Task: estimate the r²SCAN+rVV10 result for MoO2Cl2 adsorbed on a full inhibitor layer of (dimethylamino)trimethylsilane (bound by SiMe3(NMe2) → SiC5H14N* + ½ H2; 1.9 per nm²), less one molecule per cell, on clean Ir(111) (1.59 nm² of surface per supercell).
Answer: shortest distance from the molecule's Cl to the surface's Ir 2.42 Å, shortest distance from the molecule's O to the surface's Ir 2.05 Å, shortest distance from the molecule's Mo to the surface's Ir 2.45 Å, height of the precursor's Mo above the undisturbed layer's top heavy atom -2.6 Å and net Bader charge of the adsorbed molecule -0.66 e